Simulation summary

compound	symmetry	functional	result
FeCo$_4$La$_3$Sr$_2$O$_{15}$	R3m	r2SCAN+U	mean Bader basin volume V$_{Bader}$ of Sr 15.0 Å3; mean Bader basin volume V$_{Bader}$ of La 17.2 Å3; mean Bader basin volume V$_{Bader}$ of Co 6.9 Å3; mean Bader basin volume V$_{Bader}$ of Fe 6.6 Å3; mean Bader basin volume V$_{Bader}$ of O 11.1 Å3
C$_6$H$_8$FeN$_8$O$_2$S$_2$	C2/c	r2SCAN+rVV10	mean Bader basin volume V$_{Bader}$ of Fe 9.4 Å3; mean Bader basin volume V$_{Bader}$ of C 9.4 Å3; mean Bader basin volume V$_{Bader}$ of O 18.1 Å3; mean Bader basin volume V$_{Bader}$ of N 13.6 Å3; mean Bader basin volume V$_{Bader}$ of H 3.7 Å3; mean Bader basin volume V$_{Bader}$ of S 29.0 Å3
Cu$_6$La$_2$Sr$_2$Ba$_2$O$_{13}$	Fmm2	r2SCAN+U	mean Bader basin volume V$_{Bader}$ of Ba 23.3 Å3; mean Bader basin volume V$_{Bader}$ of Sr 17.3 Å3; mean Bader basin volume V$_{Bader}$ of La 17.1 Å3; mean Bader basin volume V$_{Bader}$ of Cu 12.1 Å3; mean Bader basin volume V$_{Bader}$ of O 13.1 Å3
CrTa$_{12}$	R-3m	DFT (r2SCAN)	mean Bader basin volume V$_{Bader}$ of Ta 18.4 Å3; mean Bader basin volume V$_{Bader}$ of Cr 14.4 Å3